Simulation summary

We ran DFT (r2SCAN) on P on N's site at the threading edge (a-type) dislocation in gallium nitride in P63mc, No. 186 (Burgers vector 1/3⟨11-20⟩, line along [0001], glide plane (1-100), core structure: 5/7 ring, one defect per 10.4 Å of line) and found that its distance from P to its nearest atom (in the bulk, charge 0) is 2.2 Å, its Löwdin charge of P (in the bulk, charge 0) is -0.21 e and its relaxation volume (in the bulk, charge 0) is 14.3 Å³.
We ran HSE06 ΔSCF on r²SCAN+rVV10 geometries on a C atom (bonded to 3 H and C) of gaseous butylamine (BuNH2) (free gas-phase molecule) and found that its core-level C 1s binding energy (from the vacuum level, calibrated to one measured line) is 290.57 eV and its core-level C 1s binding-energy shift (relative to C bonded to 4 H in gaseous CH4) is -0.27 eV.
When P at the fcc Rh Σ5 (210)[001] symmetric tilt GB (A = 0.81 nm² per solute) is calculated with DFT (r2SCAN) (remark: only its sign was checked against measurements; the host has moments that may be an artifact), the Rice-Wang change in the work of separation per solute atom (negative if embrittling) (solute at its most stable site on either fracture surface) is -0.74 eV and the change in the work of separation per area (solute at its most stable site on either fracture surface) is -0.15 J/m².
We ran LDA on r²SCAN+rVV10 geometries on O in place of N at the 180° domain wall on (10-10) in wurtzite GaN (the zigzag inversion boundary IDB*, charge +1, one defect per 99 Å² of wall, wall moving held flat) (remark: not checked against measurements) and found that its barrier for the same area of wall without the defect is 3.459 eV.
We ran r²SCAN-D4//ωB97X-D3(BJ) on the EI fragmentation GeH2(NH3) + e⁻ → [NH3]⁺ + GeH2 + 2e⁻ (gas phase) (remark: not checked against measurements) and found that its thermochemical threshold energy at 0 K is 10.96 eV.
We ran r²SCAN+rVV10 on a perovskite cell of 8 BaTiO3 units with 6 of its titanium atoms replaced by hafnium (1 SQS cell, unstressed, sp. gr. P4mm, a_pc ≤ b_pc ≤ c_pc) (remark: not checked against measurements; the cell is polar, so this may be a frozen ferroelectric's response; includes local shifts around the defects) and found that its ionic polarization from formal charges is 7.2 μC/cm².
We ran rev-vdW-DF2//r²SCAN+rVV10 on F2 adsorbed on a free sheet of graphene (coverage 0.77 per nm², reacted: split into 2 × F (on C), 1 F-F bond opened) (remark: not checked against measurements; other products may be lower) and found that its reactive adsorption energy from the gas (negative if exothermic) is -2.00 eV.
When N_i in ferroelectric orthorhombic hafnium oxide (lowest-energy structure on the migration pathway) is calculated with DFT (r2SCAN) (remark: depends on the cell's size; a rival form or path lies close; not checked against measurements), the relaxation volume (charge -3, Fermi level at the valence band top) is 11.3 Å³ and the relaxation volume (charge -3, Fermi level at the conduction band bottom) is 5.9 Å³.